{"compound": "Ca₈Bi₅P", "space_group": "I4̄, No. 82", "method": "r²SCAN+rVV10", "Fermi-level DOS including spin-orbit effects [per eV per atom]": 0.35}
{"compound": "YMoFe", "space_group": "R3̄m, No. 166", "method": "r2SCAN meta-GGA", "EFG V_zz (Mo) [×10²¹ V/m²]": -5.25, "EFG asymmetry (Mo)": 0.64, "Mo NQCC (absolute value) [MHz]": 2.79, "highest ν_NQR(Mo) [MHz]": 0.784}
{"compound": "NaLi₂NpCl₆", "space_group": "R3, No. 146", "method": "HSE06 hybrid DFT", "calculated smallest direct band-gap energy E_g,dir [eV]": 3.87}
{"compound": "SrCa₂LaS₄", "space_group": "P2/m, No. 10", "method": "r2SCAN meta-GGA", "ε″ (interband, 3 eV)": 0.24, "ε″ (interband, 5 eV)": 4.4}
{"compound": "MnMoN₂", "space_group": "Pbcm, No. 57", "method": "GW (G0W0@r²SCAN)", "calculated smallest direct band-gap energy E_g,dir [eV]": 0.88, "calculated energy gap including spin-orbit interaction [eV]": 0.84, "quasiparticle weight at the valence band maximum": 0.75, "quasi-particle pole strength at the conduction band bottom": 0.75}
{"compound": "Rb₂NaGaCl₆", "space_group": "P3̄m1, No. 164", "method": "r²SCAN+rVV10", "electron effective mass for density of states calculations [m_0]": 0.72, "conduction band effective density of states N_c at room temperature [cm⁻³]": 1.5e+19, "energy difference between the first and second conduction bands [eV]": 2.41, "effective mass (holes) [m_0]": 2.6, "valence band DOS mass [m_0]": 2.8, "effective density of states at the valence band edge at room temperature [cm⁻³]": 1.2e+20}
{"compound": "LaNiRhSnP", "space_group": "P4/nmm", "method": "r2SCAN meta-GGA", "3p-projected electron count per P site in the occupied bands": 3.6, "centre of gravity of the occupied P 3p states with respect to the Fermi energy [eV]": -4.50}
{"compound": "ScHfRuAl", "space_group": "P4mm, No. 99", "system": "99Ru Mössbauer spectroscopy", "method": "r2SCAN meta-GGA", "Ru isomer shift δ (vs. Ru metal) [mm/s]": -0.06, "Ru quadrupole coupling constant [mm/s]": 0.06, "EFG V_zz (Ru) [×10²¹ V/m²]": 0.76, "EFG asymmetry (Ru)": 0.00}
{"compound": "ordered SnSe₁.₅S₀.₅", "space_group": "P1̄, No. 2", "method": "r²SCAN+rVV10", "bulk modulus [GPa]": 31}
{"compound": "Cs₂ReO₃Cl₃", "space_group": "Pnma, No. 62", "method": "r²SCAN+rVV10 shifted to the HSE06 gap", "energy at which direct absorption first reaches 1 per micrometre [eV]": 3.60, "calculated absorption onset relative to the band gap [eV]": 0.01, "energy at which direct absorption first reaches 10 per micrometre [eV]": 4.58, "α_dir(589 nm) [per μm]": 0.00, "ideal PCE at 0.5 μm absorber thickness (direct transitions only) [%]": 0.8}
{"compound": "YbICl₂", "space_group": "C2/m, No. 12", "method": "r²SCAN+rVV10", "heat of formation [eV per atom]": -2.07}
{"compound": "Y6MnBi2", "space_group": "P-62m", "method": "r²SCAN+rVV10", "saturation magnetic polarisation J_s [T]": 0.060, "spin polarisation P(E_F) [%]": 26}